First-principles data

- amorphous mixed oxide of indium, gallium and zinc in the atomic proportions 4:1:1, O atom (bonded to 2 In and 1 Zn; 1.85 Å from the defect) at an O vacancy holding two H (charge +2; as one H on metal and a hydroxyl; the missing O was bonded to 4 In; nearest metals In at 2.1 Å, In at 2.3 Å, In at 2.5 Å, In at 2.6 Å and Ga at 3.3 Å): LAK on r2SCAN geometries (remark: such values missed their lab check; a learned potential made the glass) ¹⁷O C_Q 4.78 MHz
- amorphous mixed oxide of indium, gallium and zinc in the atomic proportions 2:3:1, O atom (bonded to 2 Ga and 1 Zn; 2.97 Å from the defect) at an O vacancy (charge +2; the missing O was bonded to 2 In, 1 Ga and 1 Zn; nearest metals In at 2.3 Å, In at 2.6 Å, Zn at 2.7 Å, Ga at 2.7 Å and In at 3.4 Å): DFT-r2SCAN (remark: such values missed their lab check; a learned potential made the glass) ¹⁷O C_Q 6.08 MHz, electric field gradient asymmetry parameter 0.25
- amorphous mixed oxide of indium, gallium and zinc in the atomic proportions 3:2:1, O atom (bonded to 3 In and 1 Ga at 2.02 to 2.25 Å), undefected host, quenched structure no. 4: LAK on r2SCAN geometries (remark: such values missed their lab check; a learned potential made the glass) ¹⁷O C_Q -2.27 MHz
- amorphous In-Ga-O with In:Ga = 2:1, O atom (bonded to 2 In and 1 Ga at 1.87 to 2.07 Å), undefected host, quenched structure no. 8: LAK on r2SCAN geometries (remark: such values missed their lab check; a learned potential made the glass) ¹⁷O C_Q 3.64 MHz